Computed values

Q: What does transition-state theory on optB88-vdW//r2SCAN+rVV10 give for MoOCl4 adsorbed on a full inhibitor layer of 3-hexyne (bound by hexyne → C6H9* + ½ H2; 3.4 per nm²), less one molecule per cell, on bare W(110) (1.48 nm² cell, gas at 10 Pa) (remark: not checked against measurements; with estimated vibrations)?
A: The lg θeq for molecular adsorption at 400 °C, with no reactions considered is 0.0.

Q: What does transition-state theory on r2SCAN+rVV10 give for WCl5 adsorbed on bare TiN(100) slab (10 Pa gas pressure, 1.16 nm² cell) (remark: not checked against measurements)?
A: The lg θeq for molecular adsorption at 250 °C, with no reactions considered is 0.0.

Q: What does transition-state theory on rev-vdW-DF2//r2SCAN+rVV10 give for tetrakis(ethylmethylamido)hafnium adsorbed on a full inhibitor layer of ethanol (bound by EtOH → C2H5O* + ½ H2; 5.7 per nm²) on clean (0001) facet of Ru (10 Pa gas pressure, 1.57 nm² cell) (remark: not checked against measurements; with estimated vibrations)?
A: The lg θeq for molecular adsorption at 250 °C, with no reactions considered is -11.7.

Q: What does transition-state theory on ωB97M-V//r2SCAN+rVV10 give for methoxo(methyl)bis(methylcyclopentadienyl)hafnium adsorbed on a-SiO2 with an OH site density of 4.1 sites/nm² (10 Pa gas pressure, 1.45 nm² cell) (remark: not checked against measurements; one patch of a glass that a learned potential made; the reference surface relaxed to a lower form; the slab has a lower form)?
A: The lg θeq for molecular adsorption at 250 °C, with no reactions considered is -1.3.

Task: estimate the transition-state theory on ωB97M-V//r2SCAN+rVV10 result for Mo(CO)6 adsorbed on a full inhibitor layer of HCOOH (bound by HCOOH + OH* → CHO2* + H2O; 4.5 per nm²), less one molecule per cell, on a-Al2O3 with an OH site density of 7.2 sites/nm² (10 Pa gas pressure, 1.11 nm² cell) (remark: not checked against measurements; one patch of a glass that a learned potential made; the slab has a lower form; with estimated vibrations).
Answer: lg θeq for molecular adsorption at 250 °C, with no reactions considered -6.2

Task: estimate the transition-state theory on rev-vdW-DF2//r2SCAN+rVV10 result for bis(ethylcyclopentadienyl)ruthenium adsorbed on a full inhibitor layer of benzotriazole (bound by benzotriazole + NH2* → C6H4N3* + NH3; 3.4 per nm²), less one molecule per cell, on non-crystalline Si3N4 with 4.3 surface NH2 and 4.3 surface NH per square nanometer (10 Pa gas pressure, 1.16 nm² cell) (remark: not checked against measurements; one patch of a glass that a learned potential made; the slab has a lower form; with estimated vibrations).
Answer: lg θeq for molecular adsorption at 250 °C, with no reactions considered -6.1

Q: What does transition-state theory on rev-vdW-DF2//r2SCAN+rVV10 give for Mo(CO)6 adsorbed on a full inhibitor layer of benzotriazole (bound by benzotriazole → C6H5N3*; 2.0 per nm²), less one molecule per cell, on clean (110) facet of Mo (10 Pa gas pressure, 1.54 nm² cell) (remark: not checked against measurements; the adsorbed molecule has taken so much charge that it has all but reacted; with estimated vibrations)?
A: The lg θeq for molecular adsorption at 250 °C, with no reactions considered is 0.0.

Task: estimate the transition-state theory on optB88-vdW//r2SCAN+rVV10 result for trichloro(cyclopentadienyl)hafnium adsorbed on a full inhibitor layer of acetylacetone (enol) (bound by Hacac → C5H7O2* + ½ H2; 2.7 per nm²), less one molecule per cell, on clean (111) facet of Cu (10 Pa gas pressure, 1.48 nm² cell) (remark: not checked against measurements; the inhibitors move aside, over an unknown barrier; with estimated vibrations).
Answer: lg θeq for molecular adsorption at 250 °C, with no reactions considered -6.3